Simulation summary

At the DFT (r2SCAN) level, AlMgAc3S7 [P6_3] shows a 3p orbital population per Al atom (occupied states) of 1.6, a 6d orbital population per Ac atom (occupied states) of 1.7, a 5f orbital population per Ac atom (occupied states) of 0.5, a normalized first moment of the occupied Ac 5f projected density of states about the VBM of -2.79 eV, a 3p orbital population per S atom (occupied states) of 4.8 and a normalized first moment of the occupied S 3p projected density of states about the VBM of -1.70 eV.
At the DFT (r2SCAN) level, SnAu2AgBa [I-4m2] shows a 5s orbital population per Sn atom (occupied states) of 1.7, a band center ε_5s − E_F of occupied Sn states of -7.18 eV, a 5p orbital population per Sn atom (occupied states) of 3.2 and a band center ε_5p − E_F of occupied Sn states of -2.83 eV.